Computed values

compound  symmetry  system  method  remark  isotropic component of the germanium-73 hyperfine tensor [MHz]  b(⁷³Ge) (hyperfine tensor with A∥ = a + 2b) [MHz]
zinc-blende SiGe  -  substitutional Ag impurity at the Si site (Ag_Si), an ordered alloy, charge -2, spin 1/2, about C1 symmetry, nucleus: Ge with 3 Si at 2.37 to 2.39 Å and 1 Ag at 2.49 Å, with the most spin  PBEsol on HSE06 geometries  the isotropic part lacks core polarization  -56.0  -9.39
α-alumina  R-3c  substitutional Si impurity at the Al site next to a substitutional Ge impurity at the Al site (Si_Al–Ge_Al), charge -1, spin 1/2, about C3 symmetry, nucleus: Ge with 3 O at 2.04 Å, part of the defect and with the most spin  DFT-HSE06  this charge is never the stable one; the isotropic part lacks core polarization  40.5  -44.4
diamond-cubic germanium  Fd-3m  single vacancy next to N on a lattice site (V_Ge–N_Ge), at the measured lattice, charge 0, spin 1/2, about Cs symmetry, nucleus: Ge with 4 Ge at 2.44 to 2.48 Å, 5.86 Å from the atom with the most spin, mean of 2 alike  DD-PBE0 on HSE06 geometries  probably depends on the cell's size; sensitive to the k-mesh; rough, as it's sensitive to the k-mesh; the isotropic part lacks core polarization  -8.81  -2.16
monoclinic zirconia  -  substitutional Si impurity at the Zr site next to a substitutional Ge impurity at the Zr site (Si_Zr–Ge_Zr), charge -1, spin 1/2, about C1 symmetry, nucleus: Ge with 3 O at 1.82 to 1.87 Å, part of the defect and with the most spin  DD-PBE0 on HSE06 geometries  this charge is never the stable one; the isotropic part lacks core polarization  -991  -15.2
rutile germanium dioxide  P42/mnm  substitutional Al impurity at the Ge site next to a substitutional Al impurity at the Ge site (Al_Ge–Al_Ge), charge -1, spin 1/2, about Cs symmetry, nucleus: Ge with 6 O at 1.84 to 1.97 Å, 1.97 Å from the atom with the most spin  DFT-HSE06  the isotropic part lacks core polarization  8.11  0.31
cubic yttrium oxide  Ia-3  O vacancy next to a substitutional Ge impurity at the Y site (V_O–Ge_Y), charge 0, spin 1/2, on the Y site with 6 O at a mean 2.28 Å, about C1 symmetry, nucleus: Ge with 2 O at 1.92 Å, part of the defect and with the most spin  r²SCAN on HSE06 geometries  this charge is never the stable one; the isotropic part lacks core polarization  -212  -17.8
silicon-I  -  Ge on a lattice site next to Au on a lattice site (Ge_Si–Au_Si), charge +1, spin 1, about Cs symmetry, nucleus: Ge with 3 Si at 2.39 to 2.40 Å and 1 Au at 2.57 Å, part of the defect, 2.57 Å from the atom with the most spin  DD-PBE0 on HSE06 geometries  the ground state is unsure; the isotropic part lacks core polarization  1.62  -0.42
A-type lanthanum oxide  -  substitutional N impurity at the O site next to a substitutional Ge impurity at the La site (N_O–Ge_La), charge +3, spin 1/2, on the O site with 4 La at a mean 2.39 Å, about C1 symmetry, nucleus: Ge with 3 O at 1.75 to 1.77 Å and 1 N at 1.91 Å, part of the defect, 1.91 Å from the atom with the most spin  DD-PBE0 on HSE06 geometries  the isotropic part lacks core polarization  16.8  0.60
cubic indium oxide  -  substitutional Mg impurity at the In site next to a substitutional Ge impurity at the In site (Mg_In–Ge_In), charge +1, spin 1/2, on the In site with 6 O at a mean 2.18 Å and the In site with 6 O at a mean 2.19 Å, about C1 symmetry, nucleus: Ge with 6 O at 1.91 to 1.98 Å, part of the defect, 5.12 Å from the atom with the most spin  PBEsol on HSE06 geometries  a lower, rearranged state exists; the isotropic part lacks core polarization  0.35  -0.02